Calculated properties

When a shorted FeCAP made of (001)-oriented Pca21 Hf0.5Zr0.5O2 and Mo(110) electrodes (8 cation planes thick, ordered alloy, bcc Mo strained to fit the film, abrupt single-domain model, polarization counted from cubic fluorite, with Sr in place of all the outermost cations and 1 O removed for each outermost cation at its top interface, polarized toward the top interface) is calculated with RPBE on r²SCAN+rVV10 geometries (remark: the same calculation in HSE06 missed its lab check; the film became distorted at an interface), the electron SBH at the interface on the tail side of the polarization vector is 1.72 eV, the n-type Schottky barrier with polarisation pointing towards the interface is 2.43 eV, the hole barrier height for polarization directed away from the interface is 2.46 eV and the p-type Schottky barrier with polarisation pointing towards the interface is 1.75 eV.
We ran r²SCAN+rVV10//rev-vdW-DF2 on the reaction Cu(dmap)* → Cu* + dmap* on Al/Cu-terminated θ-CuAl2(101) (dmap: 1-dimethylamino-2-propoxide) (remark: this method puts whole depositions too far uphill) and found that its reaction energy for separately adsorbed reactants and products is -0.01 eV.
When an O atom (neighbours Ga at 1.98 Å (which has 3 O), In at 2.17 Å (5 O), Zn at 2.17 Å (3 O), In at 2.21 Å (6 O); 2.8 Å from the defect) at an O vacancy with one H 3.4 Å away (charge 0; as H on metal; the missing O was bonded to 3 In and 1 Zn; the metals nearest to the vacant site are Ga at 1.7 Å, In at 1.8 Å, In at 2.3 Å, Zn at 2.9 Å and In at 3.6 Å) in a-InGaZnO (In:Ga:Zn = 2:1:1) is calculated with r²SCAN (remark: a learned potential made the glass; this form is never the stable one in HSE06), the local s spin magnetization inside the PAW sphere is 0.008 electrons and the atomic p spin population (PAW sphere) is 0.057 electrons.
We ran r²SCAN+rVV10 on a regular Si-O bond near the interface of SiO2 on Si0.5Ge0.5(001) strained to Si (0.6 Å into the Si0.5Ge0.5 from interface 1, total charge 0, reaction: Si-O + H2O → Si-OH + H-O) (remark: one path at one site in one model; not checked against measurements) and found that its ΔE‡ (forward) is 1.62 eV, its ETS − EFS is 0.55 eV and its energy of reaction (final minus initial state) is 1.08 eV.
When an F atom (bonded to Si of the surface; F-surface Si 1.61 Å) of reacted XeF2 (split into Xe (with no bond to the surface) and 2 × F (on Si)) on Cl/Si(111) (1 ML, one Cl on each top Si) (surface concentration Γ = 0.87 nm⁻²) is calculated with HSE06 ΔSCF on r²SCAN+rVV10 geometries (remark: its lab check passed, but had no case like this; other products may be lower), the F 1s BE (vs. E_vac of the adsorbate-free surface, one-point calibration to experiment) is 690.35 eV.
When a free-standing 1.14 nm thick (001) film of TaP (space group I41md) (8 atomic layers, unlike faces with the top one Ta-terminated, with 9 H atoms/nm² adsorbed in an ordered layer on the top face, 300 K, current along the more conductive in-plane <100> axis) is calculated with PBEsol + non-self-consistent spin-orbit coupling on rescaled r²SCAN geometries (remark: not checked against measurements), the G_ball/W (ΔEF = -0.2 eV) is 7.69 G₀/nm, the G_ball/W (ΔEF = -0.1 eV) is 8.07 G₀/nm, the G_ball/W (ΔEF = +0.1 eV) is 5.27 G₀/nm and the G_ball/W (ΔEF = +0.2 eV) is 4.56 G₀/nm.
We ran G0W0@ωB97X-D3(BJ)//ωB97X-D3(BJ) on gaseous Ru(CO)3(NH3) (name: amminetricarbonylruthenium) (remark: not checked against measurements) and found that its ionization energy of occupied level 13, counted from the highest, degenerate levels grouped is 29.6 eV and its ionization energy of occupied level 14, counted from the highest, degenerate levels grouped is 33.8 eV.
When an O atom (bonded to 3 In; 3.02 Å from the defect) at an O vacancy holding two H (charge 0; as two H on metals; the missing O was bonded to 2 In, 1 Ga and 1 Zn; nearest metals In at 2.0 Å, Ga at 2.3 Å, Zn at 2.6 Å, In at 2.6 Å and Zn at 3.5 Å) in low-density amorphous InGaZnO4 (4.75 g/cm³) is calculated with HSE06 on r²SCAN geometries (remark: such values missed their lab check; a learned potential made the glass; includes a lasting rearrangement of the glass), the oxygen-17 quadrupolar coupling C_Q is 5.71 MHz.
When an O vacancy near the interface of Hf0.5Zr0.5O2/SiO2 on Si(001) (2.6 Å inside the a-SiO2 layer, measured from interface 4 at the lower Si (001) face, site with 2 Si neighbours) is calculated with r²SCAN (remark: one site in one model; shallow levels aren't counted; includes a wider rearrangement of the stack), the single stable charge state over the full range of EF in the Si gap is 0.00 e.
When a Si dangling bond (backed by three O) with added SH near the interface of SiO2 on Si0.75Ge0.25(001) strained to Si (within non-crystalline SiO2, 3.6 Å from interface no. 2) is calculated with r²SCAN (remark: one site in one model; the site was built around H, so may be tight; a lower structure may be missing; its depth differs with its charge; not checked against measurements), the dissociation energy into the defect plus a free SH radical (positive if bound), charge 0 conserved is 4.07 eV, the E_bind (> 0 for bound) with respect to free SH•, EF at VBM(Si0.75Ge0.25) is 4.07 eV, the energy released on binding a free SH radical, Fermi level at the middle of the Si0.75Ge0.25 band gap is 4.07 eV and the SH dissociation energy to the free SH radical, Fermi level at the conduction-band edge of Si0.75Ge0.25 is 4.07 eV.
When TiCl4(a) → TiCl3(a) + Cl(a) on Ti5Si3(0001)-Si/Ti is calculated with harmonic transition-state theory on RPBE//rev-vdW-DF2 (remark: the program warned about an electronic state; it probably has a faster way to split), the log10 of the forward rate constant in s⁻¹ at 200 °C is 11.3, the log10 of the forward rate constant in s⁻¹ at 300 °C is 11.6, the log10 of the forward rate constant in s⁻¹ at 400 °C is 11.7, the log10 of the backward rate constant in site⁻¹ s⁻¹ at 300 °C and unit coverages is -5.6 and the log10 of the reactive uptake coefficient per gas-surface collision at T = 300 °C is 0.0.
We ran ωB97M-V//ωB97X-D3(BJ) on gaseous Y(OH)(OiPr) (name: hydroxo(isopropoxo)yttrium) (remark: not checked against measurements) and found that its IP_ad is 5.42 eV.
When a near-interface Si vacancy at SiO2 on Si(001) (model 3) (site with 4 bonded Si neighbours, 4.9 Å into Si from interface 1) is calculated with TASK (remark: one site in one model; shallow levels aren't counted; a nearby site is lower; a lower state of another sort isn't counted; a broken-symmetry spin state), the q(EF = E_VBM), Si is 0.00 e and the stable charge state with the Fermi level at the conduction band minimum of Si is -2 e.
We ran optB88-vdW//rev-vdW-DF2 on the elementary step RhCl3* → RhCl2* + Cl* on NH-covered Rh(111) with 7.9 preadsorbed NH per nm² (supercell area of 1.01 nm²) (remark: the same calculation in rev-vdW-DF2 missed its lab check on clean surfaces' barriers; the layer rearranges into a higher form than its reference, and a lower one may exist; the clean surface's value is doubtful) and found that its change in transition-state energy from the clean surface, with both energies relative to the gas is 1.02 eV.
When an In atom (neighbours O at 2.08, 2.16, 2.21, 2.25 and 2.33 Å; nearest metal Zn at 2.99 Å; 2.83 Å from the defect) at interstitial H (charge +1; as a hydroxyl; nearest metals Ga at 2.5 Å, Zn at 2.5 Å, Zn at 2.6 Å, In at 2.8 Å and Ga at 3.0 Å) in a-InGaZnO (In:Ga:Zn = 1:2:1) is calculated with HSE06 ΔSCF on r²SCAN geometries (remark: not checked against measurements; a learned potential made the glass; without the cell's charged background, about 0.2 eV higher per unit of positive charge), the ΔBE(In 3d) relative to the In mean in the defect-free film is 1.04 eV.
We ran HSE06-D3(BJ)//r²SCAN+rVV10 with a CCSD(T) cluster correction on the reaction O-AlBr2* + NH3 → O-AlBr(NH2)* + HBr (co-reactant's ligand exchange; following O-H* + AlBr3 → O-AlBr2* + HBr; the grafted Al is bonded to one O and one OH of the surface) on α-cristobalite SiO2(101) with 4.9 single silanols per nm² (1.63 nm² cell) (remark: not checked against measurements; other bonds change too) and found that its ΔE_rxn (separated reactants → separated products) is -0.70 eV.